orthorhombic Eu₂NbMoN₄ [Pmma, No. 51] was studied in DFT (PBE), where its largest atomic moment equals 6.36 μB, its magnetisation equals 1.52 T, its size of the spin polarisation at Fermi level equals 95 % and its lead of parallel spins over the best other order equals 9 meV per magnetic atom.